Simulation summary

Within r2SCAN, averaged at 300 K, Y2Br3 (C2/m) is found to have a mean hole mass of 5.14 mₑ. Within a calculation of effective masses (r2SCAN on HSE06's structure, without spin-orbit coupling), Ag2GeS3 (Cmc2_1) is found to have a mean hole mass of 1.15 mₑ, a density-of-states mass of the electrons of 0.19 mₑ, an electron mass in the lightest direction of 0.16 mₑ, an electron mass in the heaviest direction of 0.24 mₑ, an electrons' distance to the next band at their edge of 1.14 eV and a density-of-states mass of the holes of 1.85 mₑ. Within r2SCAN+rVV10, averaged at 300 K, AgLi4Cl5 (C2/m) is found to have a mean hole mass of 3.30 mₑ. SrB4O7 (Pmn2_1) was studied in r2SCAN, averaged at 300 K, where its mean hole mass equals 5.16 mₑ.